First-principles data

AlInO3 (space group R32), R32-ordered, unlike-pair fraction 88%; r2SCAN meta-GGA (remark: doubtful: it includes the strain energy of another functional's geometry); energy difference ΔE with respect to the R32 arrangement having 75% dissimilar-atom pairs: 24.92 meV/atom
AlGaO3 (space group R32), R32-ordered, unlike-pair fraction 12%; SevenNet-0 (machine-learned potential); energy difference ΔE with respect to the R32 arrangement having 75% dissimilar-atom pairs: 1.113 meV/atom